[PBEsol] ScAg2 [I4/mmm, No. 139]: product of resistivity and electron mean free path in the ab plane = 15.57 10⁻¹⁶ Ω m², ρλ along the c-axis = 16.40 10⁻¹⁶ Ω m²